I-42m Ag2ZnSnS4(001) on Ibam SiS2(010) by r2SCAN+rVV10 → work of separation 0.325 J/m², shortest distance across 2.97 Å, interface dipole 0.625 eV
CrSb(0001)/Nb3Pt(111) by r2SCAN+rVV10 → work of separation 3.82 J/m², shortest distance across 2.63 Å, contact potential -0.627 eV